[r2SCAN-D4/SMD//B3LYP-D4 with no outer waters] the aqueous conversion of [Mg(H3SiO4)(OH)(H2O)4] (octahedral, singlet, ligand bound by 1 O, protonated at O ×3) to [Mg(H3SiO4)(OH)(H2O)3] (trigonal bipyramidal, singlet, ligand bound by 1 O, protonated at O ×3), balanced by liquid water; ligand, in any protonation state: silicate (remark: not checked against measurements): standard Gibbs free energy change at 25 °C = 5.1 kJ/mol
[ωB97M-V/SMD//B3LYP-D4 with 12 explicit outer waters and a learned potential's vibrations] aqueous conversion of [WO3(C2H4O2)(H2O)]²⁻ (octahedral, singlet, ligand bound by 2 alcohol O) to [WO3(C2H4O2)]²⁻ (trigonal bipyramidal, singlet, ligand bound by 2 alcohol O), balanced by liquid water; ligand, in any protonation state: ethylene glycol (remark: not checked against measurements; unsure by about 10 kJ/mol): standard Gibbs free energy change at 25 °C = 14.0 kJ/mol
[r2SCAN-D4/SMD//B3LYP-D4 with no outer waters] aqueous conversion of [Y(C5H7O2)(OH)(H2O)5]⁺ (square antiprismatic, singlet, ligand bound by 2 carbonyl O) to [Y(C5H7O2)(OH)(H2O)3]⁺ (octahedral, singlet, ligand bound by 2 carbonyl O), balanced by liquid water; ligand, in any protonation state: acetylacetonate (remark: not checked against measurements): standard Gibbs free energy change at 25 °C = 12.5 kJ/mol
[r2SCAN-D4/SMD//B3LYP-D4 with no outer waters] the aqueous conversion of [Mn(C3H2O4)2(H2O)2]²⁻ (octahedral, sextet, ligand bound by 4 carboxyl O) to [Mn(C3H2O4)2]²⁻ (tetrahedral, sextet, ligand bound by 4 carboxyl O), balanced by liquid water; ligand, in any protonation state: malonate (remark: not checked against measurements): standard Gibbs free energy change at 25 °C = 14.7 kJ/mol
[PBE0-D3(BJ)/SMD//B3LYP-D4 with no outer waters] the aqueous conversion of [Zn(C6H5N3)2(H2O)4]²⁺ (octahedral, singlet, ligand bound by 2 ring N, protonated at ring N ×2) to [Zn(C6H5N3)2(H2O)2]²⁺ (tetrahedral, singlet, ligand bound by 2 ring N, protonated at ring N ×2), balanced by liquid water; ligand, in any protonation state: benzotriazole (remark: not checked against measurements): standard Gibbs free energy change at 25 °C = 5.3 kJ/mol
[ωB97M-V/SMD//B3LYP-D4 with no outer waters] aqueous conversion of [Mn(C2O4)(OH)(H2O)3]⁻ (octahedral, sextet, ligand bound by 2 carboxyl O) to [Mn(C2O4)(OH)(H2O)2]⁻ (trigonal bipyramidal, sextet, ligand bound by 2 carboxyl O), balanced by liquid water; ligand, in any protonation state: oxalate (remark: not checked against measurements): standard Gibbs free energy change at 25 °C = -2.0 kJ/mol
[PBE0-D3(BJ)/SMD//B3LYP-D4 with no outer waters] the aqueous conversion of [Cd(H3SiO4)(OH)(H2O)4] (distorted octahedral, singlet, ligand bound by 1 O, protonated at O ×3) to [Cd(H3SiO4)(OH)(H2O)3] (trigonal bipyramidal, singlet, ligand bound by 1 O, protonated at O ×3), balanced by liquid water; ligand, in any protonation state: silicate (remark: not checked against measurements): standard Gibbs free energy change at 25 °C = -5.2 kJ/mol
[LC-ωPBE-D3(BJ)/SMD//B3LYP-D4 with no outer waters] aqueous conversion of [Zr(C4H4O5)(OH)2(H2O)2] (distorted pentagonal bipyramidal, singlet, ligand bound by 1 alcohol OH and 2 carboxyl O, protonated at coordinated alcohol O) to [Zr(C4H5O5)(OH)3(H2O)] (octahedral, singlet, ligand bound by 1 alcohol OH and 1 carboxyl O, protonated at carboxyl O and coordinated alcohol O), balanced by liquid water; ligand, in any protonation state: L-malate (remark: not checked against measurements): standard Gibbs free energy change at 25 °C = 7.0 kJ/mol
[r2SCAN-D4/SMD//B3LYP-D4 with no outer waters] aqueous conversion of [Zr(C3H4O3)(H2O)6]²⁺ (square antiprismatic, singlet, ligand bound by 1 alcohol O and 1 carboxyl O) to [Zr(C3H5O3)(OH)(H2O)5]²⁺ (dodecahedral, singlet, ligand bound by 1 alcohol OH and 1 carboxyl O, protonated at coordinated alcohol O), balanced by liquid water; ligand, in any protonation state: L-lactate (remark: not checked against measurements): standard Gibbs free energy change at 25 °C = 10.0 kJ/mol
[r2SCAN-D4/SMD//B3LYP-D4 with no outer waters] the aqueous conversion of [Zn(NO3)3(H2O)3]⁻ (octahedral, singlet, ligand bound by 3 O) to [Zn(NO3)3(H2O)2]⁻ (octahedral, singlet, ligand bound by 4 O), balanced by liquid water; ligand, in any protonation state: nitrate (remark: not checked against measurements): standard Gibbs free energy change at 25 °C = 0.0 kJ/mol
[PBE0-D3(BJ)/SMD//B3LYP-D4 with no outer waters] aqueous conversion of [Ce(C3H2O4)2(OH)(H2O)2]²⁻ (distorted pentagonal bipyramidal, doublet, ligand bound by 4 carboxyl O) to [Ce(C3H2O4)2(OH)(H2O)]²⁻ (octahedral, doublet, ligand bound by 4 carboxyl O), balanced by liquid water; ligand, in any protonation state: malonate (remark: not checked against measurements): standard Gibbs free energy change at 25 °C = -8.1 kJ/mol
[PBE0-D3(BJ)/SMD//B3LYP-D4 with no outer waters] aqueous conversion of [Fe(C6H4O2)(OH)(H2O)2]⁻ (distorted trigonal bipyramidal, quintet, ligand bound by 2 phenolic O) to [Fe(C6H4O2)(OH)(H2O)]⁻ (tetrahedral, quintet, ligand bound by 2 phenolic O), balanced by liquid water; ligand, in any protonation state: catecholate (remark: not checked against measurements): standard Gibbs free energy change at 25 °C = -4.9 kJ/mol